Relaxed structures from a DFT study of these cases:
- an O vacancy with added 2 H near the interface of HfO2/SiO2 on Si0.75Ge0.25(001) strained to Si
- an O vacancy near the interface of HfO2/SiO2 on Si0.75Ge0.25(001) strained to Si

They can include metastable forms and reference structures, such as a clean host or a free molecule. Learned potentials proposed many of the starting structures, and made any amorphous part.

A periodic cell (Ge22H6Hf33O129Si100, charge +4), relaxed in r2SCAN:
290
Lattice="10.8885 0 0 0 10.8885 0 1.0626 -0.3853 38.1647" pbc="T T T"
O 2.845 2.727 0.128
Si 4.046 3.83 0.199
O 8.317 8.094 0.187
Si 9.474 9.235 0.185
Si 1.585 1.719 0.286
Si 1.993 7.007 0.259
Si 4.071 9.352 0.252
Si 7.499 1.762 0.443
Si 9.143 3.53 0.448
Si 7.209 6.932 0.367
Si 0.244 8.092 1.505
Ge 2.816 0.009 1.551
Si 8.495 0.013 1.637
Si 5.677 2.728 1.607
Si 3.052 5.459 1.646
Ge 5.58 8.132 1.636
Ge 8.299 5.325 1.742
Ge 10.933 2.706 1.773
Si 4.286 1.328 2.914
Si 9.801 6.737 2.933
Ge 7.006 9.565 2.948
Ge 1.543 4.155 2.974
Si 1.506 9.472 2.971
Si 6.903 4.036 3.137
Si 4.319 6.757 3.104
Si 9.745 1.243 3.176
Si 5.591 -0.018 4.389
Ge 2.913 2.675 4.377
Si 8.325 2.657 4.448
Si 0.169 5.435 4.448
Si 2.892 8.143 4.384
Ge 8.384 8.1 4.36
Si 5.629 5.415 4.521
Si 0.236 10.785 4.48
Si 1.545 6.778 5.748
Si 1.563 1.304 5.81
Si 6.954 1.299 5.756
Si 4.238 4.045 5.785
Si 9.711 4.029 5.793
Si 7.019 6.77 5.824
Si 4.264 9.486 5.775
Si 9.717 9.454 5.774
Ge 8.325 -0.073 7.165
Si 2.938 -0.029 7.184
Ge 5.578 2.641 7.164
Si 11.073 2.663 7.185
Ge 2.87 5.4 7.189
Si 8.38 5.406 7.187
Si 5.633 8.129 7.184
Ge 11.033 8.066 7.183
Si 9.706 1.297 8.538
Ge 6.969 4.045 8.534
Si 4.286 6.745 8.546
Ge 1.529 9.488 8.532
Si 4.258 1.297 8.606
Si 1.516 4.02 8.583
Si 9.699 6.714 8.62
Si 6.975 9.464 8.587
Si 11.009 -0.08 9.928
Si 5.651 -0.041 9.968
Ge 8.314 2.625 9.967
Si 2.911 2.698 9.951
Si 5.59 5.37 9.953
Si 11.059 5.352 9.993
Ge 2.904 8.088 9.956
Si 8.337 8.106 9.962
Si 1.513 1.291 11.179
Si 9.667 3.995 11.321
Si 6.953 6.726 11.266
Si 4.281 9.493 11.271
Si 6.961 1.287 11.426
Si 4.284 4.019 11.39
Si 1.536 6.712 11.353
Si 9.674 9.465 11.366
Ge 2.899 0.003 12.592
Ge 10.993 2.513 12.615
Si 2.93 5.407 12.739
Ge 8.284 5.377 12.706
Ge 5.583 8.075 12.659
Si 11.08 8.102 12.701
Si 8.322 -0.078 12.796
Si 5.614 2.648 12.837
Ge 1.507 3.941 13.915
Si 1.614 9.466 13.972
Si 9.722 6.739 14.053
Si 4.224 1.245 14.155
Si 9.747 1.159 14.19
Si 6.994 4.003 14.225
Si 4.2 6.834 14.171
Ge 6.881 9.463 14.167
Si 2.541 2.376 15.327
Si 10.909 5.136 15.265
Si 8.729 2.868 15.415
Si 5.751 5.642 15.442
Si 8.229 7.948 15.383
Si 3.25 8.641 15.436
Si 5.024 10.317 15.438
Si 0.521 -0.033 15.488
O 1.508 1.22 15.868
O 9.839 4.011 15.873
O 7.065 6.751 16.052
H 0.855 5.752 16.317
O 2.943 3.241 16.638
H 8.754 8.472 16.668
O 8.198 2.144 16.773
H 5.404 10.692 16.829
O 5.052 5.457 16.894
O 2.535 8.45 16.922
O 11.232 9.965 16.874
H 7.088 6.715 17.023
O 6.491 3.666 17.944
O 9.956 5.902 17.917
Si 1.379 9.139 17.866
Si 7.795 2.745 18.225
Si 2.557 3.281 18.211
Si 5.266 4.661 18.305
O 1.022 3.902 18.383
Si 10.434 4.499 18.69
O 0.586 7.936 18.66
O 2.637 1.806 18.805
O 9.176 3.496 18.75
O 3.807 4.152 18.811
O 2.083 10.123 18.926
O 7.237 1.624 19.193
Si 10.329 6.922 19.158
O 5.908 5.636 19.419
Si 2.099 0.629 19.787
O 9.129 7.698 19.908
O 0.585 1.025 20.141
O 10.629 5.469 20.103
O 6.593 10.132 20.14
Si 7.449 0.61 20.434
O 9.05 0.372 20.488
Si 6.372 5.322 20.96
O 2.998 0.549 21.11
Si 10.273 1.161 21.199
O 7.855 4.748 21.194
O 10.03 2.753 21.503
Si 9.209 8.166 21.495
Hf 5.932 8.905 21.519
O 5.293 4.27 21.584
O 6.362 6.802 21.628
O 10.392 9.154 21.713
O 7.048 1.256 21.842
O 3.213 5.813 21.822
Hf 9.73 4.627 21.994
O 4.086 8.3 22.011
O 7.84 8.711 22.236
O 2.893 3.175 22.345
O 9.395 6.764 22.341
O 1.49 7.754 22.323
Si 3.893 4.437 22.359
Si 2.963 7.249 22.53
O 10.632 0.535 22.654
O 5.316 10.377 22.773
Hf 3.18 1.093 23.017
O 11.342 4.866 23.228
Hf 0.659 9.326 23.334
Hf 7.573 6.735 23.486
O 2.524 10.022 23.467
Hf 6.596 0.885 23.734
O 4.939 2.031 23.793
O 1.533 1.839 23.883
O 3.852 4.676 24.005
O 8.906 4.885 23.978
O 6.507 5.094 23.956
O 8.486 2.049 24.12
O 3.333 7.282 24.199
O 5.867 7.69 24.169
Hf 1.856 3.859 24.327
Hf 4.4 9.255 24.31
Hf 10.437 1.507 24.463
O 11.463 7.868 24.812
Hf 10.454 6.076 24.865
O 8.726 7.465 24.951
O 10.722 10.501 24.98
Hf 7.53 3.651 25.129
Hf 5.054 5.978 25.136
O 6.212 10.182 25.059
O 3.715 0.383 25.202
O 11.049 3.216 25.469
O 1.415 5.538 25.574
O 6.646 1.719 25.697
Hf 4.593 2.246 25.918
O 2.757 3.034 26.038
O 5.625 4.057 26.043
Hf 2.168 7.349 26.168
O 3.731 8.814 26.205
O 6.717 6.295 26.465
O 9.833 6.018 26.743
O 3.779 6.063 26.658
O 8.584 9.767 26.666
Hf 6.788 -0.265 26.938
Hf 8.308 7.602 26.949
O 1.444 0.795 26.99
O 9.905 1.44 26.99
O 8.046 3.777 27.013
Hf 10.498 10.343 27.016
O 1.311 9.129 27.05
Hf 3.015 10.506 27.075
Hf 1.007 2.745 27.337
O 4.744 0.865 27.493
O 6.514 8.785 27.714
Hf 6.548 4.914 28.016
O 10.016 8.008 28.137
O 1.967 6.909 28.237
O 7.31 1.116 28.332
O 10.418 3.902 28.338
Hf 8.909 2.465 28.464
O 4.96 3.622 28.526
O 2.306 3.802 28.469
Hf 3.41 5.498 28.641
O 8.068 6.179 28.677
Hf 9.994 5.85 28.878
O 5.268 6.358 28.998
O 2.782 9.748 29.03
O 10.637 10.371 29.055
Hf 0.871 8.519 29.152
Hf 5.646 1.876 29.345
O 0.965 1.884 29.476
O 7.355 3.46 29.506
Hf 5.804 8.301 29.551
O 5.455 10.462 29.791
O 3.777 1.507 30.035
O 11.073 6.946 30.257
O 9.313 1.884 30.378
Hf 2.403 2.967 30.352
O 2.95 5.109 30.527
O 7.425 8.172 30.518
Hf 3.663 10.363 30.666
Hf 10.935 0.518 30.753
O 9.571 4.667 30.87
O 4.426 8.454 31.033
O 0.929 9.367 31.052
O 5.885 2.523 31.365
Hf 7.968 3.249 31.505
O 1.992 0.868 31.74
O 1.086 3.687 31.79
Si 10.607 4.503 32.089
Si 7.735 8.4 32.086
O 3.53 3.376 32.219
O 7.1 4.926 32.198
Hf 11.177 7.866 32.289
O 9.908 0.113 32.428
O 2.412 7.214 32.411
O 9.19 7.842 32.387
O 7.483 9.956 32.423
Si 4.87 2.605 32.644
Hf 2.541 5.185 32.591
O 7.829 1.717 32.758
O 11.258 5.81 32.765
O 3.253 9.839 32.843
O 6.516 7.59 32.902
Si 8.421 0.25 33.039
O 4.306 1.121 33.03
Si 2.792 0.478 33.124
O 4.74 5.936 33.075
Hf 4.076 7.947 33.104
O 9.781 3.577 33.186
Si 6.391 5.932 33.209
O 5.462 3.322 33.992
O 11.225 8.706 34.096
O 1.955 0.773 34.441
O 2.445 5.159 34.561
O 7.197 5.82 34.633
O 8.263 0.048 34.665
Si 9.99 3.414 34.837
O 3.438 7.577 34.976
O 11.514 2.872 35.206
O 8.809 2.485 35.412
O 9.653 4.887 35.407
O 9.274 7.444 35.416
Si 1.965 1.957 35.547
O 3.5 2.532 35.498
Si 5.125 2.784 35.499
Si 10.776 8.104 35.505
Si 8.502 6.03 35.574
Si 2.452 6.413 35.568
Si 7.812 1.221 35.668
O 6.202 1.558 35.661
O 11.844 6.957 35.906
O 5.444 3.762 36.786
O 10.809 9.175 36.779
O 1.851 1.259 37.023
O 2.854 5.808 37.047
O 7.883 5.936 37.091
O 8.119 0.727 37.182
H 5.784 9.544 37.217
H 10.741 3.62 37.327
O 4.018 7.863 37.991

A periodic cell (Ge22H6Hf33O129Si100, charge +4), relaxed in r2SCAN:
290
Lattice="10.8885 0 0 0 10.8885 0 1.0626 -0.3853 38.1647" pbc="T T T"
O 2.842 2.733 0.099
Si 4.043 3.835 0.205
O 8.314 8.099 0.163
Si 9.471 9.241 0.197
Si 1.584 1.724 0.289
Si 1.991 7.018 0.274
Si 4.066 9.357 0.265
Si 7.206 6.939 0.375
Si 7.495 1.769 0.456
Si 9.138 3.537 0.461
Ge 2.811 0.018 1.549
Si 0.239 8.099 1.51
Si 8.491 0.018 1.64
Si 5.67 2.734 1.609
Si 3.051 5.464 1.647
Ge 5.578 8.136 1.635
Ge 8.294 5.338 1.743
Ge 10.936 2.711 1.768
Si 4.28 1.335 2.922
Si 9.797 6.743 2.945
Ge 1.541 4.162 2.981
Si 1.504 9.481 2.975
Ge 7.002 9.569 2.957
Si 6.9 4.045 3.138
Si 4.319 6.763 3.106
Si 9.745 1.251 3.175
Si 5.589 -0.011 4.392
Ge 2.911 2.683 4.383
Si 8.325 2.666 4.447
Ge 8.382 8.108 4.367
Si 2.892 8.151 4.386
Si 0.17 5.444 4.453
Si 5.627 5.423 4.526
Si 0.233 10.794 4.485
Si 1.561 1.312 5.817
Si 6.955 1.308 5.758
Si 9.711 4.037 5.798
Si 4.238 4.053 5.791
Si 1.545 6.788 5.752
Si 7.016 6.778 5.832
Si 4.263 9.494 5.78
Si 9.716 9.464 5.78
Ge 8.324 -0.061 7.173
Si 2.937 -0.021 7.191
Ge 5.581 2.651 7.172
Si 11.072 2.672 7.195
Ge 2.872 5.412 7.198
Si 8.381 5.415 7.195
Si 5.631 8.139 7.195
Ge 11.036 8.076 7.192
Si 9.705 1.306 8.55
Ge 6.972 4.053 8.544
Ge 1.532 9.496 8.543
Si 4.261 1.305 8.61
Si 1.516 4.032 8.589
Si 9.698 6.727 8.626
Si 4.285 6.757 8.56
Si 6.976 9.474 8.596
Si 11.004 -0.079 9.944
Si 5.651 -0.03 9.981
Ge 8.315 2.635 9.991
Si 2.914 2.709 9.955
Si 5.597 5.385 9.967
Si 11.06 5.366 10.002
Ge 2.903 8.1 9.983
Si 8.339 8.118 9.976
Si 1.516 1.298 11.176
Si 9.664 4.024 11.335
Si 6.957 6.742 11.281
Si 4.299 9.497 11.293
Si 6.965 1.288 11.445
Si 4.288 4.03 11.394
Si 1.519 6.729 11.375
Si 9.673 9.471 11.393
Ge 2.901 0.015 12.6
Ge 10.997 2.524 12.614
Si 2.932 5.422 12.737
Ge 8.311 5.428 12.74
Ge 5.624 8.106 12.701
Si 8.3 -0.095 12.83
Si 5.621 2.663 12.845
Si 11.046 8.087 12.751
Ge 1.502 3.963 13.906
Si 1.61 9.472 13.97
Si 9.742 1.173 14.179
Si 4.236 1.254 14.157
Si 7.003 4.035 14.217
Si 4.209 6.839 14.164
Si 9.633 6.83 14.168
Ge 6.977 9.388 14.264
Si 10.893 5.17 15.239
Si 2.544 2.396 15.315
Si 8.737 2.895 15.403
Si 5.77 5.671 15.447
Si 3.27 8.659 15.411
Si 5.063 10.317 15.415
Si 0.525 -0.005 15.472
Si 8.363 8.083 15.792
O 1.509 1.246 15.866
O 9.866 4.01 15.903
O 7.008 6.745 16.122
H 0.886 5.734 16.289
O 2.932 3.246 16.651
O 8.18 2.173 16.763
H 5.362 10.698 16.828
O 5.011 5.41 16.876
O 2.556 8.466 16.919
O 11.259 10.018 16.891
H 6.829 6.811 17.071
Si 1.415 9.18 17.834
O 9.973 5.888 17.851
O 6.439 3.632 18.013
Si 7.763 2.733 18.212
Si 2.545 3.28 18.212
Si 5.225 4.661 18.295
O 1 3.887 18.415
Si 10.404 4.474 18.633
O 0.583 7.981 18.657
O 2.626 1.812 18.828
O 9.134 3.508 18.765
O 3.772 4.166 18.839
O 2.103 10.117 18.95
Si 10.396 6.893 19.054
O 7.257 1.576 19.175
H 8.768 8.507 19.213
O 5.877 5.659 19.401
Si 2.112 0.625 19.798
O 9.087 7.787 19.803
O 10.577 5.522 20.06
O 6.643 10.064 20.125
O 0.598 1 20.189
Si 7.458 0.576 20.417
O 9.06 0.325 20.483
Si 6.359 5.334 20.929
O 3.019 0.546 21.121
Si 10.266 1.135 21.215
O 7.835 4.741 21.172
O 10.007 2.729 21.507
Hf 5.893 8.902 21.53
O 5.279 4.3 21.58
O 6.398 6.825 21.598
Si 9.187 8.226 21.564
O 10.427 9.139 21.645
O 7.048 1.21 21.828
O 3.172 5.808 21.82
O 4.053 8.282 21.939
Hf 9.708 4.607 21.975
O 9.339 6.765 22.229
O 2.888 3.172 22.348
Si 3.877 4.444 22.35
O 1.464 7.752 22.337
O 7.834 8.771 22.266
Si 2.942 7.251 22.518
O 10.582 0.499 22.678
O 5.285 10.376 22.775
Hf 3.175 1.098 23.018
O 11.321 4.867 23.203
Hf 0.658 9.34 23.341
Hf 7.555 6.719 23.48
O 2.516 10.013 23.469
Hf 6.591 0.879 23.729
O 4.939 2.031 23.785
O 1.504 1.833 23.863
O 8.895 4.902 23.943
O 6.493 5.089 23.941
O 3.838 4.685 23.995
O 8.479 2.053 24.11
O 5.857 7.695 24.131
O 3.333 7.301 24.184
Hf 1.841 3.855 24.311
Hf 4.387 9.27 24.334
Hf 10.423 1.504 24.495
O 11.453 7.869 24.81
Hf 10.454 6.067 24.869
O 8.735 7.463 24.914
O 10.734 10.49 24.988
Hf 7.516 3.649 25.121
Hf 5.04 5.979 25.125
O 6.203 10.184 25.057
O 3.706 0.382 25.197
O 11.04 3.231 25.462
O 1.42 5.541 25.555
O 6.64 1.723 25.686
Hf 4.587 2.247 25.917
O 2.75 3.032 26.014
O 5.615 4.061 26.027
Hf 2.164 7.353 26.17
O 3.73 8.818 26.217
O 6.72 6.297 26.434
O 3.775 6.07 26.647
O 8.571 9.772 26.638
O 9.832 6.024 26.736
Hf 6.776 -0.265 26.944
Hf 8.307 7.609 26.931
O 1.438 0.801 26.982
O 9.894 1.436 26.958
O 8.045 3.784 26.993
O 1.313 9.133 27.049
Hf 10.485 10.328 27.022
Hf 3.002 10.511 27.091
Hf 1.01 2.75 27.341
O 4.742 0.866 27.482
O 6.518 8.78 27.705
Hf 6.55 4.921 28.005
O 10.012 8.038 28.107
O 1.967 6.915 28.231
O 7.311 1.121 28.321
O 10.415 3.909 28.323
Hf 8.91 2.465 28.457
O 4.968 3.625 28.507
O 2.317 3.804 28.454
Hf 3.411 5.504 28.643
O 8.064 6.199 28.655
Hf 9.987 5.85 28.882
O 5.273 6.36 28.983
O 2.771 9.764 29.038
O 10.635 10.385 29.051
Hf 0.865 8.528 29.156
Hf 5.65 1.887 29.344
O 0.964 1.896 29.459
O 7.365 3.474 29.489
Hf 5.809 8.303 29.552
O 5.464 10.467 29.772
O 3.781 1.516 30.018
O 11.062 6.953 30.238
O 9.316 1.895 30.363
Hf 2.402 2.974 30.351
O 2.949 5.11 30.517
O 7.428 8.174 30.516
Hf 3.678 10.373 30.669
Hf 10.937 0.527 30.756
O 9.576 4.681 30.851
O 4.43 8.463 31.021
O 0.91 9.373 31.05
O 5.882 2.544 31.351
Hf 7.97 3.263 31.506
O 1.992 0.878 31.724
O 1.083 3.692 31.78
Si 10.606 4.512 32.08
Si 7.735 8.403 32.088
O 3.529 3.382 32.21
O 7.097 4.939 32.187
Hf 11.177 7.878 32.309
O 9.904 0.129 32.421
O 2.414 7.221 32.401
O 9.191 7.842 32.379
O 7.487 9.961 32.415
Si 4.871 2.614 32.64
Hf 2.544 5.192 32.6
O 7.821 1.72 32.731
O 11.261 5.818 32.751
O 3.247 9.846 32.826
O 6.513 7.597 32.898
Si 8.416 0.259 33.039
O 4.309 1.119 32.992
Si 2.79 0.487 33.116
O 4.738 5.943 33.066
Hf 4.073 7.953 33.114
O 9.77 3.589 33.167
Si 6.391 5.938 33.211
O 5.462 3.326 33.984
O 11.214 8.722 34.097
O 1.954 0.783 34.427
O 2.445 5.174 34.558
O 7.196 5.825 34.628
O 8.256 0.063 34.659
Si 9.985 3.423 34.831
O 3.431 7.584 34.967
O 11.511 2.877 35.18
O 8.797 2.495 35.385
O 9.653 4.9 35.386
O 9.267 7.454 35.4
Si 1.962 1.963 35.546
O 3.497 2.54 35.469
Si 5.122 2.793 35.503
Si 10.765 8.119 35.515
O 6.198 1.562 35.646
Si 8.499 6.039 35.58
Si 2.446 6.422 35.579
Si 7.808 1.231 35.673
O 11.834 6.962 35.882
O 5.441 3.769 36.782
O 10.81 9.183 36.782
O 1.852 1.266 37.014
O 2.845 5.824 37.05
O 7.884 5.941 37.089
O 8.125 0.747 37.18
H 5.78 9.549 37.227
H 10.716 3.611 37.324
O 4.015 7.87 37.985

A periodic cell (Ge22H6Hf33O129Si100, charge +4), relaxed in r2SCAN:
290
Lattice="10.8885 0 0 0 10.8885 0 1.0626 -0.3853 38.1647" pbc="T T T"
O 2.849 2.712 0.083
Si 4.048 3.816 0.209
O 8.324 8.076 0.152
Si 9.477 9.221 0.206
Si 1.592 1.703 0.292
Si 1.999 7.004 0.283
Si 4.077 9.337 0.277
Si 7.215 6.919 0.385
Si 7.502 1.75 0.458
Si 9.146 3.519 0.469
Si 0.249 8.084 1.517
Ge 2.821 0.001 1.553
Si 8.498 0 1.642
Si 5.678 2.716 1.61
Si 3.06 5.446 1.649
Ge 5.591 8.118 1.643
Ge 8.306 5.322 1.749
Ge 0.061 2.693 1.768
Si 4.292 1.317 2.932
Ge 1.552 4.143 2.991
Si 9.81 6.727 2.958
Si 1.517 9.465 2.984
Ge 7.015 9.551 2.97
Si 6.912 4.027 3.144
Si 4.33 6.744 3.114
Si 9.758 1.234 3.178
Si 5.604 -0.024 4.401
Ge 2.926 2.669 4.391
Si 2.908 8.135 4.395
Ge 8.398 8.093 4.378
Si 8.341 2.65 4.454
Si 0.188 5.429 4.462
Si 5.642 5.407 4.534
Si 0.247 10.781 4.492
Si 1.577 1.298 5.827
Si 6.972 1.296 5.771
Si 4.254 4.039 5.803
Si 9.728 4.023 5.809
Si 1.564 6.773 5.767
Si 7.033 6.762 5.843
Si 4.28 9.479 5.791
Si 9.733 9.451 5.794
Ge 8.342 -0.072 7.189
Si 2.955 -0.034 7.205
Ge 5.603 2.643 7.187
Si 0.203 2.659 7.209
Ge 2.894 5.4 7.214
Si 8.401 5.403 7.209
Si 5.651 8.125 7.209
Ge 11.056 8.065 7.206
Si 4.282 1.294 8.622
Si 9.725 1.295 8.568
Si 1.537 4.02 8.604
Ge 6.994 4.044 8.565
Si 4.311 6.743 8.58
Si 9.716 6.719 8.641
Ge 1.555 9.482 8.562
Si 6.995 9.461 8.614
Si 11.02 -0.097 9.963
Si 5.673 -0.039 9.998
Ge 8.338 2.626 10.018
Si 2.941 2.7 9.973
Si 5.629 5.383 10
Si 11.084 5.362 10.016
Ge 2.935 8.089 10.009
Si 8.357 8.108 10.002
Si 1.541 1.278 11.183
Si 6.983 6.742 11.329
Si 4.335 9.485 11.321
Si 4.32 4.018 11.416
Si 9.682 4.034 11.353
Si 1.545 6.72 11.392
Si 9.69 9.459 11.424
Si 6.987 1.271 11.468
Ge 2.924 0.002 12.623
Ge 11.022 2.518 12.609
Si 2.97 5.424 12.754
Ge 8.343 5.427 12.797
Ge 5.663 8.123 12.768
Si 11.061 8.065 12.777
Si 8.306 -0.116 12.871
Si 5.663 2.657 12.873
Ge 1.543 3.939 13.894
Si 1.618 9.46 13.991
Si 4.268 1.239 14.171
Si 9.747 1.197 14.176
Si 4.249 6.82 14.195
Si 9.668 6.839 14.232
Si 7.007 4.051 14.259
Ge 7.032 9.376 14.373
Si 10.948 5.151 15.224
Si 2.577 2.385 15.32
Si 0.524 0.025 15.444
Si 8.761 2.919 15.419
Si 3.281 8.635 15.421
Si 5.866 5.75 15.517
Si 5.069 10.307 15.455
O 1.539 1.236 15.884
O 9.926 4.003 15.941
Si 8.257 7.891 15.962
O 7.069 6.701 16.058
H 0.991 5.684 16.252
O 2.965 3.231 16.66
O 8.213 2.193 16.789
O 4.969 5.429 16.86
O 11.245 10.065 16.916
H 5.313 10.705 16.875
O 2.523 8.461 16.972
O 10.132 5.927 17.775
Si 1.467 9.323 17.807
O 6.507 3.744 18.012
Si 7.787 2.799 18.214
Si 2.615 3.303 18.22
Si 5.261 4.743 18.277
O 1.07 3.911 18.453
Si 10.471 4.485 18.584
O 9.182 3.557 18.761
O 2.672 1.837 18.862
O 3.831 4.181 18.851
Si 10.244 6.887 19.048
O 11.405 8.131 18.968
H 8.464 8.278 19.037
O 2.089 10.162 19.016
O 7.246 1.681 19.21
O 5.86 5.734 19.416
O 8.921 7.731 19.744
Si 2.122 0.702 19.854
H 11.376 8.598 19.869
O 10.513 5.549 20.037
O 6.603 10.144 20.118
O 0.594 1.063 20.197
Si 7.437 0.644 20.418
O 9.041 0.381 20.458
Si 6.35 5.405 20.923
O 3 0.582 21.182
Si 10.245 1.156 21.213
O 7.825 4.8 21.176
O 10.471 9.096 21.381
Si 9.149 8.27 21.489
Hf 5.887 8.982 21.53
O 9.997 2.734 21.586
O 5.279 4.373 21.596
O 6.421 6.906 21.586
O 3.145 5.849 21.787
O 7.043 1.236 21.851
O 4.057 8.323 21.875
Hf 9.691 4.637 21.963
O 9.333 6.835 22.213
O 1.481 7.84 22.233
O 7.861 8.875 22.247
Si 3.868 4.501 22.343
O 2.893 3.214 22.363
Si 2.944 7.304 22.467
O 10.549 0.434 22.645
O 5.228 10.442 22.782
Hf 3.197 1.154 23.083
O 11.31 4.913 23.185
Hf 11.533 9.383 23.263
Hf 7.543 6.775 23.458
O 2.482 10.045 23.498
Hf 6.544 0.929 23.751
O 1.468 1.864 23.825
O 4.939 2.104 23.828
O 8.882 4.928 23.917
O 6.485 5.159 23.912
O 3.81 4.772 23.978
O 8.449 2.077 24.111
O 3.303 7.363 24.137
O 5.838 7.747 24.11
Hf 1.841 3.886 24.298
Hf 4.371 9.317 24.341
Hf 10.403 1.535 24.465
O 11.433 7.893 24.72
Hf 10.426 6.09 24.846
O 8.716 7.475 24.914
O 6.21 10.194 25.039
O 10.728 10.523 24.956
Hf 7.491 3.682 25.075
Hf 5.023 6.032 25.107
O 3.714 0.415 25.224
O 11.038 3.251 25.444
O 1.394 5.571 25.538
O 6.619 1.742 25.727
O 2.754 3.047 25.981
O 5.61 4.128 25.954
Hf 4.627 2.303 26.137
Hf 2.121 7.39 26.107
O 3.706 8.812 26.205
O 6.691 6.307 26.433
O 3.732 6.099 26.626
O 8.58 9.734 26.639
O 9.823 6.042 26.723
O 9.895 1.467 26.915
Hf 8.289 7.588 26.938
Hf 6.765 10.591 26.933
O 1.446 0.823 26.984
O 8.038 3.785 26.951
O 1.255 9.136 27.019
Hf 10.468 10.376 26.986
Hf 2.987 10.496 27.087
Hf 1.018 2.77 27.318
O 4.792 0.669 27.517
O 6.499 8.756 27.721
Hf 6.509 4.852 27.942
O 5.085 3.228 28.161
O 1.883 6.946 28.191
O 9.943 7.984 28.188
O 7.38 1.036 28.329
O 10.421 3.918 28.305
Hf 8.9 2.473 28.436
O 2.385 3.798 28.425
Hf 3.282 5.593 28.623
O 8.015 6.136 28.633
Hf 9.95 5.85 28.898
O 5.216 6.247 28.958
O 2.74 9.733 29.026
O 10.605 10.397 29.024
Hf 11.685 8.537 29.155
Hf 5.7 1.712 29.378
O 0.969 1.909 29.439
O 7.332 3.442 29.467
Hf 5.786 8.22 29.549
O 5.477 10.42 29.842
O 3.778 1.475 29.993
O 11.074 6.929 30.246
O 9.319 1.911 30.339
Hf 2.417 2.957 30.339
O 2.95 5.091 30.501
O 7.393 8.103 30.526
Hf 10.924 0.537 30.741
Hf 3.647 10.332 30.663
O 9.558 4.679 30.843
O 4.385 8.401 30.981
O 0.867 9.371 31.043
O 5.857 2.544 31.333
Hf 7.949 3.264 31.492
O 1.988 0.861 31.709
O 1.073 3.681 31.748
Si 10.595 4.494 32.068
Si 7.722 8.376 32.09
O 3.512 3.36 32.207
O 7.086 4.935 32.183
Hf 11.168 7.86 32.314
O 9.894 0.142 32.401
O 2.399 7.201 32.403
O 9.181 7.817 32.369
O 7.492 9.942 32.383
Si 4.861 2.6 32.638
Hf 2.526 5.172 32.601
O 7.796 1.703 32.689
O 11.251 5.795 32.749
O 3.242 9.827 32.8
O 6.497 7.588 32.914
Si 8.403 0.251 33.02
O 4.305 1.1 32.98
Si 2.787 0.472 33.105
O 4.729 5.926 33.063
Hf 4.062 7.928 33.119
O 9.763 3.566 33.151
Si 6.381 5.923 33.222
O 5.455 3.311 33.978
O 11.197 8.71 34.095
O 1.953 0.76 34.418
O 8.238 0.054 34.635
O 2.445 5.16 34.553
O 7.19 5.805 34.632
Si 9.983 3.403 34.821
O 3.423 7.568 34.96
O 11.509 2.853 35.164
O 8.789 2.477 35.36
O 9.65 4.881 35.369
O 9.259 7.436 35.394
Si 1.96 1.939 35.545
O 3.492 2.523 35.452
Si 5.117 2.778 35.504
Si 10.756 8.104 35.519
O 6.193 1.546 35.637
Si 8.497 6.019 35.587
Si 2.439 6.404 35.584
Si 7.803 1.215 35.67
O 11.825 6.942 35.864
O 5.44 3.754 36.778
O 10.812 9.163 36.783
O 1.858 1.244 37.01
O 2.842 5.815 37.051
O 7.891 5.917 37.095
O 8.133 0.735 37.171
H 5.794 9.529 37.24
H 10.712 3.587 37.323
O 4.028 7.85 37.982
